Simulation summary

Task: estimate the WC result for RuCu₄Al₅ (P4/m, tetragonal).
Answer: density of states within about 0.2 eV of the Fermi level 0.217 states/eV per atom

Task: estimate the BEEF-vdW result for Sn₂CGe (Fmm2, orthorhombic).
Answer: density of states within about 0.2 eV of the Fermi level 0.328 states/eV per atom and mean Fermi velocity 7.240 10⁵ m/s

Task: estimate the rVV10 result for WVS₃Se (P3m1, trigonal) ((0001) in-plane biaxial strain of +1.5%).
Answer: density of states within about 0.2 eV of the Fermi level 0.346 states/eV per atom, spin polarisation near the Fermi level -67.55 %, largest spin moment on one atom 0.789 μB, energy relative to the unstrained cell 5.954 meV/atom and mean in-plane stress, positive in tension 3.240 GPa

Q: What does DFT (r2SCAN) give for MgGaAl (I4mm, tetragonal)?
A: The density of states within about 0.2 eV of the Fermi level is 0.370 states/eV per atom, the mean Fermi velocity is 11.62 10⁵ m/s, the Drude plasma energy (mean over directions) is 9.842 eV, the Drude plasma energy (in the basal plane) is 10.46 eV, the Drude plasma energy (along c) is 8.464 eV and the resistivity times mean free path, ρλ (mean over directions) is 7.071 10⁻¹⁶ Ω m².

Task: estimate the TPSS result for TiN (P-6m2, hexagonal).
Answer: density of states within about 0.2 eV of the Fermi level 0.666 states/eV per atom, mean Fermi velocity 2.739 10⁵ m/s, spin polarisation near the Fermi level 34.33 %, largest spin moment on one atom 0.378 μB and energy relative to the rocksalt structure 344.8 meV/atom

Q: What does r²SCAN+rVV10 give for Ta₄GeSi (I422, tetragonal)?
A: The density of states within about 0.2 eV of the Fermi level is 0.519 states/eV per atom.

Task: estimate the DFT-PBEsol result for GdIr₃Pt₂ (P6/mmm, hexagonal).
Answer: density of states within about 0.2 eV of the Fermi level 0.814 states/eV per atom, spin polarisation near the Fermi level 0.13 % and largest spin moment on one atom 6.924 μB

Task: estimate the BEEF-vdW result for AgCu (P63/mmc) (on the lattice of SnCu).
Answer: density of states within about 0.2 eV of the Fermi level 0.303 states/eV per atom and mean Fermi velocity 8.665 10⁵ m/s

Task: estimate the hybrid DFT (HSE06) result for NbInPb (Cmcm, orthorhombic) (in the NbInSn lattice).
Answer: density of states within about 0.2 eV of the Fermi level 0.241 states/eV per atom

Q: What does DFT (r2SCAN) give for BaAg₄La (F-43m, cubic)?
A: The density of states within about 0.2 eV of the Fermi level is 0.861 states/eV per atom, the Drude plasma energy (mean over directions) is 3.160 eV and the resistivity times mean free path, ρλ (mean over directions) is 17.29 10⁻¹⁶ Ω m².

Task: estimate the DFT-PBEsol result for MgZrIrNi (F-43m).
Answer: density of states within about 0.2 eV of the Fermi level 0.597 states/eV per atom, mean Fermi velocity 4.918 10⁵ m/s, shear modulus (Hill average) 44.67 GPa, Young's modulus (Hill average) 122.7 GPa, elastic constant C11 184.9 GPa and elastic constant C12 148.8 GPa

Q: What does hybrid DFT (HSE06) give for In4AsBi3 (R3m)?
A: The density of states within about 0.2 eV of the Fermi level is 0.047 states/eV per atom.

Task: estimate the DFT (LDA) result for LaCaSi₄ (P-3m1, trigonal) (in the SrCaSi₄ lattice).
Answer: density of states within about 0.2 eV of the Fermi level 0.354 states/eV per atom

Task: estimate the hybrid DFT (HSE06) result for BaMgPt2Zn (I-4m2).
Answer: density of states within about 0.2 eV of the Fermi level 0.271 states/eV per atom, shear modulus (Hill average) 28.24 GPa, Young's modulus (Hill average) 75.19 GPa, elastic constant C11 101.8 GPa, elastic constant C12 48.58 GPa and elastic constant C13 65.09 GPa

Task: estimate the AM05 result for RhAg2Zn4 (I4/mmm).
Answer: density of states within about 0.2 eV of the Fermi level 0.314 states/eV per atom

Task: estimate the r²SCAN+rVV10+SOC result for LaPdPb₂Si (I4mm, tetragonal) (in the LaPdGe₂Si lattice).
Answer: density of states within about 0.2 eV of the Fermi level 0.245 states/eV per atom

Q: What does MS2 give for In₄NAs₃ (Amm2, orthorhombic) ((001) in-plane biaxial strain of -2.25%)?
A: The density of states within about 0.2 eV of the Fermi level is 0.130 states/eV per atom.

Q: What does r²SCAN-L give for Y₃GaN (Pm-3m, cubic) (+0.8% axial strain in the [001] direction)?
A: The density of states within about 0.2 eV of the Fermi level is 0.386 states/eV per atom, the energy relative to the unstrained cell is 0.758 meV/atom and the uniaxial stress, positive in tension is 1.462 GPa.

Task: estimate the DFT (r2SCAN) result for Y₃Cu₂Al (P4/mmm, tetragonal).
Answer: density of states within about 0.2 eV of the Fermi level 0.571 states/eV per atom, Drude plasma energy (mean over directions) 3.510 eV, Drude plasma energy (in the basal plane) 3.764 eV, Drude plasma energy (along c) 2.938 eV, resistivity times mean free path, ρλ (mean over directions) 17.64 10⁻¹⁶ Ω m² and resistivity times mean free path, ρλ (in the basal plane) 15.83 10⁻¹⁶ Ω m²

Q: What does DFT (r2SCAN) give for KAg₂ (Imma, orthorhombic)?
A: The density of states within about 0.2 eV of the Fermi level is 0.314 states/eV per atom.

Task: estimate the DFT (r2SCAN) result for TiNb (Cmmm).
Answer: density of states within about 0.2 eV of the Fermi level 1.938 states/eV per atom and mean Fermi velocity 3.902 10⁵ m/s

Q: What does DFT-PBEsol give for rhombohedral Sb ([1-100]–[0001] shear strain: +3.38%)?
A: The density of states within about 0.2 eV of the Fermi level is 0.080 states/eV per atom, the energy relative to the unstrained cell is 4.035 meV/atom and the shear stress is 1.282 GPa.

Q: What does DFT-PBEsol give for NbMo₄Si (Amm2, orthorhombic) (-1% axial strain in the [001] direction)?
A: The density of states within about 0.2 eV of the Fermi level is 0.812 states/eV per atom, the energy relative to the unstrained cell is 1.046 meV/atom and the uniaxial stress, positive in tension is -2.195 GPa.

Q: What does DFT-PBEsol give for W4Mo (Fmmm) (+0.8% uniaxial strain along [010])?
A: The density of states within about 0.2 eV of the Fermi level is 0.505 states/eV per atom, the energy relative to the unstrained cell is 1.096 meV/atom and the uniaxial stress, positive in tension is 2.951 GPa.

Q: What does hybrid DFT (HSE06) give for Ti₂MnFeRu₄ (I4/mmm, tetragonal)?
A: The density of states within about 0.2 eV of the Fermi level is 0.351 states/eV per atom, the spin polarisation near the Fermi level is 62.12 % and the largest spin moment on one atom is 3.930 μB.

Task: estimate the hybrid DFT (HSE06) result for WRuAl₂ (P4/mmm, tetragonal).
Answer: density of states within about 0.2 eV of the Fermi level 0.548 states/eV per atom and mean Fermi velocity 5.882 10⁵ m/s

Q: What does vdW-DF-cx give for Au₃Sb (I4/mmm, tetragonal)?
A: The density of states within about 0.2 eV of the Fermi level is 0.409 states/eV per atom and the mean Fermi velocity is 7.323 10⁵ m/s.

Q: What does r²SCAN+SOC give for TiMoGe4 (C2/m)?
A: The density of states within about 0.2 eV of the Fermi level is 0.335 states/eV per atom.

Task: estimate the rev-vdW-DF2 result for ZrMo₃CN₃ (P3m1, trigonal).
Answer: density of states within about 0.2 eV of the Fermi level 0.383 states/eV per atom

Task: estimate the vdW-DF-cx result for Mo₂Ag₂Cu (I4mm, tetragonal) (+1.6% axial strain in the [001] direction).
Answer: density of states within about 0.2 eV of the Fermi level 0.699 states/eV per atom, energy relative to the unstrained cell 1.847 meV/atom and uniaxial stress, positive in tension 2.151 GPa

Q: What does DFT-PBEsol give for YZrInGa (F-43m, cubic)?
A: The density of states within about 0.2 eV of the Fermi level is 1.162 states/eV per atom and the mean Fermi velocity is 2.996 10⁵ m/s.

Task: estimate the r²SCAN-L result for TiNbCu₂ (P4/mmm, tetragonal) (in the TiNbZn₂ lattice).
Answer: density of states within about 0.2 eV of the Fermi level 1.154 states/eV per atom and mean Fermi velocity 3.517 10⁵ m/s